formula; space group; theory; reflectance dip wavelength [nm]; reflectivity at the dip wavelength [%]
TiRuIr2; P4/mmm; r2SCAN; 720; 52
Cu3Au2Zn6; Imm2; r2SCAN; 440; 54
Sc2Al2Ge2C; I4/mmm; r2SCAN; 440; 47
Hf2ZrPd3; P4/mmm; r2SCAN; 400; 23